DFT (r2SCAN) gives orthorhombic Sr2Pd2Pt (Immm) a unscreened plasma energy of free electrons of 3.01 eV, a least unscreened plasma energy over polarisations of 2.33 eV, a lowest plasmon of 6.87 eV, a sunlight absorbed by an opaque piece of 51 %, a daylight through a 10 nm film of 35 % and a width of hyperbolic range of 0.00 eV.

DFT (r2SCAN) gives monoclinic NiCu4Zn (C2/m) a unscreened plasma energy of free electrons of 6.84 eV, a least unscreened plasma energy over polarisations of 6.43 eV, a lowest plasmon of 10.68 eV, a plasmonic quality −ε1/ε2 at 633 nm of 0.64, a sunlight absorbed by an opaque piece of 28 % and a daylight through a 10 nm film of 26 %.

DFT (r2SCAN) gives monoclinic ScAg2Au8 (C2/m) a unscreened plasma energy of free electrons of 4.85 eV, a least unscreened plasma energy over polarisations of 4.53 eV, a plasmonic quality −ε1/ε2 at 633 nm of 0.84, a sunlight absorbed by an opaque piece of 32 %, a daylight through a 10 nm film of 30 % and a width of hyperbolic range of 0.00 eV.

DFT (r2SCAN) predicts that orthorhombic Mg3Zn2Ga (Cmmm) has a unscreened plasma energy of free electrons of 8.86 eV, a least unscreened plasma energy over polarisations of 8.57 eV, a lowest plasmon of 12.42 eV, a plasmonic quality −ε1/ε2 at 633 nm of 2.6, a sunlight absorbed by an opaque piece of 14 % and a daylight through a 10 nm film of 25 %.

DFT (r2SCAN) predicts that tetragonal distrontium iridium tetroxide (Sr2IrO4) (I41/acd) has a unscreened plasma energy of free electrons of 2.33 eV, a least unscreened plasma energy over polarisations of 0.20 eV, a lowest plasmon of 1.22 eV, a width of clear window above plasmon of 0.69 eV, a sunlight absorbed by an opaque piece of 74 % and a daylight through a 10 nm film of 69 %.

DFT (r2SCAN) predicts that ScCo2Ge2 (I4/mmm) has a unscreened plasma energy of free electrons of 3.14 eV, a lowest plasmon of 17.54 eV, a plasmonic quality −ε1/ε2 at 633 nm of 0.01, a sunlight absorbed by an opaque piece of 47 %, a daylight through a 10 nm film of 36 % and a width of hyperbolic range of 0.00 eV.

DFT (r2SCAN) gives tetragonal BaGa2Sn2 (I4/mmm) a unscreened plasma energy of free electrons of 6.07 eV, a least unscreened plasma energy over polarisations of 2.18 eV, a lowest plasmon of 11.50 eV, a sunlight absorbed by an opaque piece of 37 %, a daylight through a 10 nm film of 16 % and a width of hyperbolic range of 0.61 eV.

DFT (r2SCAN) predicts that trigonal ordered LaPtSb0.5P0.5 (P3m1) has a unscreened plasma energy of free electrons of 2.39 eV, a least unscreened plasma energy over polarisations of 1.19 eV, a lowest plasmon of 13.43 eV, a sunlight absorbed by an opaque piece of 55 %, a daylight through a 10 nm film of 34 % and a width of hyperbolic range of 0.00 eV.

DFT (r2SCAN) predicts that hexagonal ZrRuSn (P-62m) has a unscreened plasma energy of free electrons of 1.37 eV, a least unscreened plasma energy over polarisations of 1.06 eV, a lowest plasmon of 17.11 eV, a sunlight absorbed by an opaque piece of 49 %, a daylight through a 10 nm film of 16 % and a width of hyperbolic range of 0.00 eV.

DFT (r2SCAN) predicts that In2Rh2O7 (Fd-3m) has a unscreened plasma energy of free electrons of 1.41 eV, a sunlight absorbed by an opaque piece of 75 %, a daylight through a 10 nm film of 77 % and a mean interband ε2 from 800 to 2500 nm of 4.2.

DFT (r2SCAN) predicts that orthorhombic Ni2Pd4P3 (Amm2) has a unscreened plasma energy of free electrons of 3.89 eV, a least unscreened plasma energy over polarisations of 3.66 eV, a lowest plasmon of 18.59 eV, a plasmonic quality −ε1/ε2 at 633 nm of 0.02, a sunlight absorbed by an opaque piece of 45 % and a daylight through a 10 nm film of 28 %.

DFT (r2SCAN) gives tetragonal Ca2PdAg (P4/mmm) a unscreened plasma energy of free electrons of 5.52 eV, a least unscreened plasma energy over polarisations of 5.45 eV, a lowest plasmon of 10.32 eV, a plasmonic quality −ε1/ε2 at 633 nm of 1.6, a sunlight absorbed by an opaque piece of 29 % and a daylight through a 10 nm film of 51 %.

DFT (r2SCAN) predicts that Ag3Zn5 (Cmmm) has a unscreened plasma energy of free electrons of 8.72 eV, a least unscreened plasma energy over polarisations of 8.47 eV, a lowest plasmon of 10.12 eV, a plasmonic quality −ε1/ε2 at 633 nm of 0.56, a sunlight absorbed by an opaque piece of 22 % and a daylight through a 10 nm film of 21 %.

DFT (r2SCAN) predicts that tetragonal RhPd4Cu5 (P4/mmm) has a unscreened plasma energy of free electrons of 5.28 eV, a least unscreened plasma energy over polarisations of 5.12 eV, a plasmonic quality −ε1/ε2 at 633 nm of 0.39, a sunlight absorbed by an opaque piece of 34 %, a daylight through a 10 nm film of 24 % and a width of hyperbolic range of 0.00 eV.

DFT (r2SCAN) predicts that monoclinic Mg8Pt2In (C2/m) has a unscreened plasma energy of free electrons of 5.09 eV, a least unscreened plasma energy over polarisations of 4.47 eV, a lowest plasmon of 10.36 eV, a plasmonic quality −ε1/ε2 at 633 nm of 1.2, a sunlight absorbed by an opaque piece of 22 % and a daylight through a 10 nm film of 23 %.

DFT (r2SCAN) gives hexagonal YbIn2 (P63/mmc) a unscreened plasma energy of free electrons of 2.47 eV, a least unscreened plasma energy over polarisations of 1.71 eV, a lowest plasmon of 11.70 eV, a sunlight absorbed by an opaque piece of 43 %, a daylight through a 10 nm film of 11 % and a width of hyperbolic range of 0.00 eV.